DFT results

adsorbate-free β-Ga2O3(010), surface Ga atom (bonded to 3 O, and to Cl of the adsorbate; 0.1 Å below the adsorbate-free surface's top heavy atom; one of 4 alike) beside reacted SiCl4 (split into Cl2Si (on O) and 2 × Cl (on Ga)), surface coverage 0.73 nm⁻² | HSE06 ΔSCF on r²SCAN+rVV10 geometries (remark: its lab check passed, but had no case like this; the surface is metastable, as it has a lower form; other products may be lower) | gallium 2p3/2 core-electron binding energy shift (ΔCEBE) from the same level in the substrate: 0.42 eV